Simulation summary

Q: What does DFT-PBEsol give for Li$_{2}$NbOsO$_{6}$ (lithium niobium osmium oxide) [No. 148] (remark: doubtful)?
A: The largest spin moment on one atom is 1.203 μB.

Task: estimate the PBE+D3(BJ) result for Ir3Ni2Ge2Si3 [Cmmm].
Answer: volume 13.7 Å³/atom

In the lab, ZnTe (sphalerite, F-43m) at ambient pressure shows a band gap of 2.25 eV (at Γ).
Q: What does HSE06@PBE give for zinc-blende ZnTe (external pressure of 4 GPa)?
A: The calculated smallest direct gap is 2.327 eV.

Task: estimate the SevenNet-l3i5 (machine-learned potential) result for ordered MgGe$_{0.5}$Si$_{0.5}$O$_{3}$ [No. 9] (+3.6% uniaxial strain parallel to [010]).
Answer: volume 12.0 Å³/atom